[HISS + one-dimensional multiphonon theory with HSE06 coupling] m-hafnium dioxide, substitutional nitrogen impurity at the oxygen site (NO), on the O site with 3 Hf neighbours at a mean 2.08 Å, net spin 0 μB at charge +3 and 1 μB at charge +2, in a metastable form at charge +2 (remark: one charge is never the lowest (negative U); a lower electronic state was found; the carrier changes its orbital on the way; one vibration describes it poorly; the host also self-traps holes; the repulsion is overstated; such values missed their lab check badly, and real capture can be far faster): direct multiphonon hole capture cross-section at 300 K, charge state +2 = 1.6e-20 cm²
[HSE06 + one-dimensional multiphonon theory] beta-trisilicon tetranitride, substitutional platinum impurity at the silicon site (PtSi), net spin 1 μB at charge +1 and 0 μB at charge 0 (remark: depends on where the coupling is taken; such values missed their lab check badly, and real capture can be far faster): direct multiphonon hole capture cross-section at 300 K, charge state 0 = 9.4e-16 cm², direct multiphonon hole capture cross-section at 150 K, charge state 0 = 1.2e-15 cm², direct multiphonon hole capture cross-section at 450 K, charge state 0 = 8.3e-16 cm², direct multiphonon hole capture coefficient at 300 K for the defect in charge state 0 = 1.1e-08 cm³/s, thermal activation energy of σ_p near 300 K, hole capture by the defect in charge state 0 = -0.01 eV
[HSE06 + one-dimensional multiphonon theory] 4H-carborundum, substitutional sulfur impurity at the carbon site (SC), on the hexagonal site of C, net spin 1 μB at charge +1 and 0 μB at charge 0 (remark: from an extrapolated curve; near or past the s-wave limit, so it only shows fast capture; such values missed their lab check badly, and real capture can be far faster): electron trapping cross-section at 300 K, direct multiphonon mechanism, trap charge +1 before capture = 3.9e-13 cm², electron trapping cross-section at 150 K, direct multiphonon mechanism, trap charge +1 before capture = 7.7e-13 cm², electron trapping cross-section at 450 K, direct multiphonon mechanism, trap charge +1 before capture = 2.5e-13 cm², nonradiative electron capture coefficient at 300 K, direct multiphonon emission, for a center initially in charge state +1 = 7.6e-06 cm³/s, local Arrhenius activation energy of the electron-capture cross-section σ_n at about 300 K, trap charge +1 before capture = -0.03 eV